DFT results

With r²SCAN+rVV10, we obtain for C6H8Br2HgN2 (No. 2) a computed band gap E_g of 3.02 eV.
Calculations on Ta2NiRh (No. 139) with DFT-r2SCAN yield a computed band gap E_g of 0.00 eV.